First-principles data

According to DFT (PBEsol), an isolated Mn adatom on monolayer WS2 under 1.5% biaxial tensile strain (remark: the same calculation in r2SCAN+rVV10 missed its lab check on metal adatoms; a closer site of lower spin may have been missed; functionals disagree on its spin) has an adsorption energy referenced to the isolated gas-phase atom (negative if bound) of -1.044 eV.
At the RPBE level, one W adatom on 0.25 ML Cl/Cu(100) (remark: the same calculation in r2SCAN+rVV10 missed its lab check on metal adatoms; the adatom is metastable, as it's lower once it enters or rearranges the surface; functionals disagree on its spin; the added element's arrangement is assumed) shows an adsorption energy referenced to the isolated gas-phase atom (negative if bound) of -5.022 eV.